Calculated properties

We ran r2SCAN+D3(BJ) on Sn2S3Se (Cm, No. 8) (remark: doubtful) and found that its electron effective mass is 0.37 m_e.

When Ca2MgZnN2I2 (Cmm2, No. 35) is calculated with PBEsol+D3, the calculated Eg^dir is 0.607 eV.